crystal & symmetry & case & theory & remark & result \\
\hline
Ni5B2 & C2/c & interstitial Fe & DFT-r2SCAN & with the framework broken & E_bind (single Fe interstitial) -2.57 eV \\
perovskite BiO₃Sr & - & Feᵢ & DFT-r2SCAN & with the framework broken & E_bind (single Fe interstitial) 0.05 eV \\
rhombohedral Ge₆₄Ni & R-3m, #166 & Feᵢ & DFT-r2SCAN & - & E_bind (single Fe interstitial) -2.37 eV; relaxation volume of one Fe interstitial 13.9 Å3; difference in total cell magnetic moment (with minus without one interstitial Fe atom) 2.14 μB \\
orthorhombic CsS₄SiSm & P2₁2₁2₁, #19 & Feᵢ & r2SCAN+rVV10 & 4f moments left out & E_bind (single Fe interstitial) -2.54 eV; relaxation volume of one Fe interstitial 14.2 Å3; difference in total cell magnetic moment (with minus without one interstitial Fe atom) 2 μB \\
ZnZr6N4 & Cmcm & interstitial Fe & DFT-r2SCAN & with the framework broken & E_bind (single Fe interstitial) -3.77 eV \\
Zr5CN4 & R-3m & interstitial Fe & DFT-r2SCAN & - & E_bind (single Fe interstitial) -5.98 eV; relaxation volume of one Fe interstitial 14.8 Å3; difference in total cell magnetic moment (with minus without one interstitial Fe atom) 1.8 μB \\
Hg3ZnSe4 & I-42m & interstitial Fe & r2SCAN+rVV10 & - & E_bind (single Fe interstitial) -1.86 eV; relaxation volume of one Fe interstitial 18.6 Å3; difference in total cell magnetic moment (with minus without one interstitial Fe atom) 2.85 μB \\